Simulation summary

crystal & space group & system & measured & functional & remark & result \\
\hline
orthorhombic B$_{2}$CoFe$_{3}$ & Fmm2 & neutral Fe monovacancy (V$_{\mathrm{Fe}}$) (next to 4 B, 4 Co and 7 Fe), cell size N$_{atoms}$ = 36 & - & DFT-PBE & - & average nearest-neighbor outward relaxation at the defect site -0.039 Å; maximum host-atom displacement 0.150 Å \\
huntite-type B$_{4}$Fe$_{3}$O$_{12}$Y & R32 & Co-on-Fe substitution (Co$_{\mathrm{Fe}}$), 1 of 6 replaced & - & DFT-PBE & not the ground state & cell spin magnetic moment 25 Bohr magnetons; largest local spin magnetic moment μ$_{spin}$ 4.068 Bohr magnetons \\
trigonal Pb$_{3}$S$_{2}$Se & P-3m1 & (11-20) facet, 4.2 Å thick film & - & rev-vdW-DF2 & - & electron affinity (EA) 3.18 eV \\
PdAg2 & C2/m & - & - & DFT-PBEsol & - & closest atom–atom distance 2.775 Å \\
monoclinic Mg$_{3}$O$_{5}$Zn$_{2}$ & C2/m & Cu-on-Zn substitution (Cu$_{\mathrm{Zn}}$), 1 of 6 replaced & - & PBE+U+D3(BJ) & - & cell spin magnetic moment 1 Bohr magnetons; largest local spin magnetic moment μ$_{spin}$ 0.679 Bohr magnetons \\
cubic Co$_{4}$NbTi & F-43m & neutral Nb on the Ti site (Nb$_{\mathrm{Ti}}$), 24-atom simulation cell, with respect to the elemental phases & - & DFT-PBE & doubtful: it includes the strain energy of another functional's geometry & defect formation energy 0.60 eV \\
orthorhombic Bi$_{2}$Sr$_{2}$Zn & Ibam & - & - & DFT-PBE & - & density of states N(E) averaged over approximately E$_{F}$ ± 0.4 eV 0.128 states/eV per atom \\
trigonal MoSe$_{3}$TeW & P3m1 & In-on-W substitution (In$_{\mathrm{W}}$), 1 of 4 replaced & - & PBE+rVV10L+U & doubtful & cell spin magnetic moment 0.373 Bohr magnetons; largest local spin magnetic moment μ$_{spin}$ 0.056 Bohr magnetons \\
monoclinic Ge$_{2}$MoSi$_{4}$W$_{2}$ & C2 & (001) facet, 20.1 Å thick film & - & PET-OMat-S (machine-learned potential) & - & E$_{surf}$ 1.21 J m-2 \\
willemite-II Si3N4 & I-43d & neutral Si-on-N antisite, 28-atom cell, Si-rich & - & DFT-PBEsol & - & defect formation energy 5.71 eV \\
trigonal F$_{6}$Rb$_{2}$Sn & P-3m1 & (10-10) facet, 21.4 Å thick film & - & DFT-PBEsol & - & theoretical minimum direct band gap 4.909 eV \\
TaNbC2 & C2/m & (010) surface, 4.7 Å film & - & DFT-PBEsol & - & WF 4.17 eV \\
CsRbH2 & R-3m & (11-20) surface, 8.6 Å film & - & DFT-PBEsol & - & valence band maximum below the vacuum level 3.00 eV \\
FeGa & Pm-3m & - & - & DFT (LDA) & doubtful: it includes the strain energy of another functional's geometry & formation energy -0.14 eV atom⁻¹ \\
rhombohedral SSeW & R3m & - & - & PET-MAD-S 1.6+D3(BJ) (machine-learned potential) & - & volume per atom 19.2 A^3/atom \\
orthorhombic Ge$_{7}$SiSn$_{2}$ & Imm2 & - & - & GFN1-xTB (tight binding) & - & modulus of rigidity (Hill average) 31.48 GPa; isotropic Young's modulus in the Voigt–Reuss–Hill (VRH) scheme 82.07 GPa; frequency of the highest optical mode at Γ in the computed cell 321.5 cm⁻¹; E$_{mix}$ (ref. Ge$_{7}$Si$_{3}$ and Ge$_{7}$Sn$_{3}$, both Cm) 5.849 meV per atom; VRH Poisson's ratio 0.304; hardness (Vickers, empirical estimate) 4.753 GPa \\
rhombohedral B$_{3}$InP$_{2}$Sb$_{2}$ & R3m & Mg-on-In substitution (Mg$_{\mathrm{In}}$), 1 of 4 replaced & - & rVV10 & - & theoretical gap between the highest occupied and lowest unoccupied levels 0.000 eV \\
MgHf2N3I & P4/mmm & (110) surface, 11.2 Å film & - & DFT (LDA) & - & WF 4.92 eV \\
cubic OSZr & P2$_{1}$3 & (001) facet, 11.4 Å thick film & - & DFT (LDA) & doubtful: it includes the strain energy of another functional's geometry & E$_{surf}$ 1.71 J m-2 \\
monoclinic GaSb$_{3}$Se$_{4}$Te$_{2}$ & Cm & free-standing 2D crystal, layer count 2 & - & r2SCAN+D3(BJ) & - & energy of cleavage 0.33 J m-2 \\
monoclinic O$_{3}$PbSe & P2$_{1}$/m & - & band gap 3.17 eV & rVV10 & - & theoretical minimum direct band gap 2.733 eV \\
In4PN3 & P-43m & - & - & PET-OMAD-S (machine-learned potential) & - & modulus of rigidity (Hill average) 38.68 GPa; isotropic Young's modulus in the Voigt–Reuss–Hill (VRH) scheme 103.6 GPa; E$_{mix}$ (ref. InP and InN, both F-43m) 115.9 meV per atom; VRH Poisson's ratio 0.339; hardness (Vickers, empirical estimate) 5.841 GPa; v$_{L}$ (polycrystal) 5.044 km/s \\
TaNbN2 & P-6m2 & neutral N vacancy, 36-atom cell & - & DFT-PBEsol & doubtful: the average over energy may be far from the value at the Fermi level itself, and can even change the other way & density of states N(E) averaged over approximately E$_{F}$ ± 0.4 eV 0.269 states/eV per atom \\
orthorhombic HfO$_{8}$Ti$_{3}$ & Cmmm & neutral Ti monovacancy (V$_{\mathrm{Ti}}$) (site 1 of 2), cell size N$_{atoms}$ = 24 & - & WC & - & theoretical width of the largest electronic gap close to E$_{F}$ 2.070 eV; theoretical gap between the highest occupied and lowest unoccupied levels 0.000 eV \\
Sc3Hf3FeTe2 & Amm2 & - & - & DFT-PBE & doubtful & mean nearest-neighbor separation 2.773 Å; unit-cell edge length a 3.663 Å; cell length b 13.56 Å; c 7.712 Å; Hf–neighbour distance averaged over the 2 closest atoms 2.621 Å \\
rhombohedral Ge$_{3}$Si$_{5}$ & R3m & neutral Si monovacancy (V$_{\mathrm{Si}}$) (site 5 of 5), cell size N$_{atoms}$ = 32 & - & DFT-PBEsol & - & average nearest-neighbor outward relaxation at the defect site -0.053 Å; maximum host-atom displacement 0.466 Å \\
orthorhombic CHf$_{4}$N$_{3}$ & Cmmm & neutral N monovacancy (V$_{\mathrm{N}}$) (site 1 of 2), cell size N$_{atoms}$ = 32 & - & DFT-PBEsol & - & density of states N(E) averaged over approximately E$_{F}$ ± 0.4 eV 0.260 states/eV per atom \\
tetragonal HgIn$_{2}$ & I4/mmm & (100) facet, 3.4 Å thick film & - & DFT-PBE & - & WF 3.54 eV \\
tetragonal AsBaFZn & P4/nmm & (100) facet, 6.3 Å thick film & - & DFT (LDA) & doubtful: it includes the strain energy of another functional's geometry & E$_{surf}$ 0.78 J m-2 \\
ZrTiO4 & I41/a & - & - & rigid-ion Morse (force field) & - & volume per atom 11.0 A^3/atom \\
rhombohedral GeRu$_{4}$Si$_{3}$ & R3 & neutral Ge monovacancy (V$_{\mathrm{Ge}}$), 32-atom simulation cell, with respect to the elemental phases & - & RPBE & doubtful: it includes the strain energy of another functional's geometry & defect formation energy 1.97 eV \\
orthorhombic Ag$_{6}$SnZn & Pmm2 & neutral Sn monovacancy (V$_{\mathrm{Sn}}$), 32-atom simulation cell, with respect to the elemental phases & - & SCAN & doubtful: it includes the strain energy of another functional's geometry & defect formation energy 0.68 eV \\